DFT results

Crystal	System	Method	Remark	Overall reaction energy per atom removed [eV]
SnF4(001)	reaction Sn* + 4 F* + 3 CH4(g) → Sn vacancy + SnF(CH3)3(g) + 3 HF(g) at a top Sn atom (originally bonded to 6 F), 1.65 nm² cell	RPBE//r2SCAN+rVV10	r2SCAN+rVV10 missed its lab check on which materials etch	3.48
F-terminated α-Al2O3(0001) (15.3 F/nm²)	reaction Al* + 3 F* + 2 NH3(g) → Al vacancy + AlF3(NH3)2(g) at a top Al atom (originally bonded to 3 O and 3 F), 1.37 nm² cell	rev-vdW-DF2//r2SCAN+rVV10	not checked against measurements	1.46
LaF3(0001)	reaction La* + 3 F* + 2 SiCl4(g) → La vacancy + LaFCl2(g) + 2 SiFCl3(g) at a top La atom (originally bonded to 9 F), 1.33 nm² cell	ωB97M-V//r2SCAN+rVV10	r2SCAN+rVV10 missed its lab check on which materials etch	5.50
α-AlF3(01-12) with one added AlF3 unit	reaction Al* + 3 F* + C2H6(g) → AlF2(C2H5)(g) + HF(g) at the added Al atom (originally bonded to 5 F), 1.92 nm² cell	ωB97M-V//r2SCAN+rVV10	r2SCAN+rVV10 missed its lab check on which materials etch	5.11
amorphous HfO2 with 6.7 F per nm²	reaction Hf* + 4 F* + HCl(g) → Hf vacancy + HfF3Cl(g) + HF(g) at a top Hf atom (originally bonded to 5 F and 1 O), 1.19 nm² cell	HSE06-D3(BJ)//r2SCAN+rVV10	r2SCAN+rVV10 missed its lab check on which materials etch; one patch of a glass that a learned potential made; the surface is metastable, as it has a lower form	4.10
ScF3(100) at its fivefold site	reaction Sc* + 3 F* + pyridine(g) → Sc vacancy + ScF3(py)(g) (py = pyridine) at a top Sc atom (originally bonded to 5 F), 1.62 nm² cell	rev-vdW-DF2//r2SCAN+rVV10	not checked against measurements; the vacancy's form may be peculiar to r2SCAN+rVV10	3.51
ZnF2(110) slab with one more ZnF2 unit	reaction Zn* + 2 F* + Hhfac(g) → ZnF(hfac)(g) + HF(g) at the added Zn atom (originally bonded to 5 F), 1.65 nm² cell	r2SCAN+rVV10	this method missed its lab check on which materials etch	2.04
β-ZrF4(100)	reaction Zr* + 4 F* + 3 Al(CH3)3(g) → Zr vacancy + ZrF(CH3)3(g) + 3 AlF(CH3)2(g) at a top Zr atom (originally bonded to 6 F), 1.54 nm² cell	rev-vdW-DF2//r2SCAN+rVV10	r2SCAN+rVV10 missed its lab check on which materials etch	3.55